Computed values

crystal	space group	system	method	remark	result
Hf4C3	R-3m, #166	(10-11) facet, film thickness 11.3 Å	N12	doubtful: it includes the strain energy of another functional's geometry	surface energy σ 3.41 J m-2
TaVMo8Si6	C2, #5	-	vdW-DF-cx	-	density of states within about 0.4 eV of the Fermi energy 0.641 states/eV per atom
Sc2TiRu3Si3	Cm, #8	point defect Sb(Si) (next to 3 Ru, 4 Sc and 2 Ti), 1/9 substitution	HSE	-	ΔE_sub 1.17 eV
Ta4WC5	-	(100) surface slab, ≈14-Å-thick layer, film plane {211} in the underlying cubic frame	HSE	-	electron work function 4.21 eV
TiMo2Ge6	C222	neutral Mo vacancy, 36-atom cell, from the pure elements	HSE	doubtful: it includes the strain energy of another functional's geometry	defect formation enthalpy ΔHf 2.17 eV
LaNiCuSi2	I-4m2	-	r²SCAN-L	-	calculated Eg 0.00 eV
CeRuSn	C2/m, #12	(001) facet, film thickness 19.2 Å	r²SCAN	-	average nearest-neighbor distance 2.391 Å; slab thickness d between the centres of the outermost atoms 17.50 Å; minimum nearest-neighbour distance 2.139 Å
TiCoCuSn	F-43m, #216	point defect As(Sn), 1/8 substitution	GAM	-	largest local spin magnetic moment μ_spin 0.410 μ_B